Pb2 S1 Se1 Sn1 Te1 in Amm2 was studied in PBEsol (remark: doubtful: the cell and its end members may not have kept one structure), where its Pb$_{3}$SSeTe–Sn$_{3}$SSeTe mixing energy (I4mm endmembers as reference) equals -3.685 meV atom⁻¹.